Calculations on the pre-reactive complex for gas-phase ligand exchange between WO(CH3)F3 and Al(CH3)3 to form WO(CH3)2F2 and Al(CH3)2F (singlet state) with ωB97X-D3(BJ) yield a d(W–F) for the bond broken by the reaction of 1.85 Å, a MBO(W–F) for the bond broken during the reaction of 1.01, a d(Al–C) for the bond broken by the reaction of 1.98 Å, a MBO(Al–C) for the bond broken during the reaction of 1.01, a d(W–C) for the bond formed by the reaction of 3.40 Å and a W-C Mayer bond order (bond formed by the reaction) of 0.08.